monoclinic CaO₆Br₂ (C2/c) / MACE-MPA-0 (machine-learned potential) / formation energy: -0.86 eV/atom; vs measured: CaO6Br2 (phase not stated): formation enthalpy = -171.8 kcal/mol
tetragonal Au₄MnTe₄ (I-42m) / DFT-HSE06 / formation energy: -0.16 eV/atom
trigonal ZrMo₂O₈ (P-3m1) / optB88-vdW (remark: doubtful: it relaxed to a cell whose proportions differ from the given one's by over 8%) / formation energy: -2.62 eV/atom
Tl2CdPbS4 (P42/mcm) / DFT-r2SCAN / formation energy: -0.34 eV/atom
rhombohedral Hf₂MnRu₃ (R-3m) / PET-OMat-S (machine-learned potential) / formation energy: -0.39 eV/atom
CsPbBr3 (R-3c) / DFT (LDA) (remark: doubtful: it includes the strain energy of another functional's geometry) / formation energy: -1.51 eV/atom
CaCuF6 (C2/m) / MS-PBEl (remark: doubtful: it includes the strain energy of another functional's geometry) / formation energy: -2.01 eV/atom
Zr3N4 (Pnma) / DFT-PBEsol / formation energy: -1.69 eV/atom